First-principles data

| formula | symmetry | method | elastic tensor component C11 [GPa] | elastic tensor component C12 [GPa] | elastic tensor component C13 [GPa] | elastic tensor component C33 [GPa] | elastic tensor component C44 [GPa] |
|---|---|---|---|---|---|---|---|
| Cs4K2SbAs | P-6m2 | r2SCAN+rVV10 | 23.0 | 9.7 | 5.9 | 24.9 | 5.3 |